Simulation summary

According to PBEsol, monoclinic AlIn2As3 in Pm (remark: doubtful: the gap is so narrow that the bands may be inverted) has a CBM effective mass of 0.03 m_0.

At the PBE level, V substituting for Ta in TaNbWP3 in P3m1 (1 in 4) shows a density of electronic states g(E) within roughly 0.4 eV on either side of the Fermi level of 0.363 states/eV per atom.

According to PBEsol+D3(BJ), a two-dimensional crystal of trigonal Ga2SeS in P3m1 (N = 2 layers) (remark: doubtful) has an ionization potential (IP) of 5.25 eV.

According to B3LYP, In4P3As in Amm2 has a calculated E_gap of 1.52 eV.

According to HSE06@PBE, the (001) surface of PbGeO3 in C2/m (6.7 Å film) has a calculated minimum direct band gap of 3.020 eV.

At the r2SCAN level, an In_i^0 center in trigonal In2AsSb in P3m1 (36-atom supercell, referenced to the pure elements) (remark: doubtful: it includes the strain energy of another functional's geometry) shows a defect formation enthalpy ΔH_f of 1.22 eV.

At the PBE level, a Si_Ga center in rhombohedral Al2GaInO6 in R3 (sublattice concentration 1/4) shows a ΔE_sub of -0.12 eV.

At the PBE level, the (100) surface of Co2NiSi6 in I4/mmm (7.6 Å film) shows an average nearest-neighbor distance of 2.315 Å, a film thickness measured between the outermost atomic centers of 6.058 Å and a shortest interatomic distance of 2.264 Å.

At the r2SCAN level, a V_Mo^0 center in hexagonal MoTaC2 in P-6m2 (36-atom supercell, referenced to the pure elements) shows a defect formation enthalpy ΔH_f of 5.65 eV.

According to RPBE, a monoclinic Sn6Ge3PbSi2(100) slab in C2 (film thickness 13.3 Å) has a density of electronic states g(E) within roughly 0.2 eV on either side of the Fermi level of 0.204 states/eV per atom.

At the PET-OMat-S (machine-learned potential) level, monoclinic Nb3Ta3PN5 in C2 shows a ΔE_f of -0.93 eV per atom.

According to PBE, the (100) surface of Co2GeSi in P21 (9.1 Å film) has a specific surface energy of 1.44 J/m2.

At the r2SCAN level, the (010) surface of TiIrSi2 in Pmc21 (9.3 Å film) shows a workfunction of 4.79 eV.

At the PBEsol level, I substituting for Te in beta-Ag2Te in P21/c (1 in 8) shows a unit-cell parameter a of 7.819 Å, a unit cell dimension b of 4.395 Å, a length of lattice vector c of 9.111 Å, an average distance from the dopant site to its 8 nearest neighbors of 3.059 Å and a relative variation of the volume per atom of 1.165 %.

According to r2SCAN, monoclinic AlYGaScN4 in Pm has a D_calc of 4.478 g/cm^3, an average nearest-neighbor distance of 1.972 Å, a unit-cell parameter a of 5.135 Å, a unit cell dimension b of 3.402 Å, a length of lattice vector c of 6.084 Å and a lattice angle β of the conventional cell of 90.02 degrees.

At the PBE level, a monoclinic SnBaS2(010) slab in P21/c (film thickness 6.0 Å) shows an EA of 1.88 eV.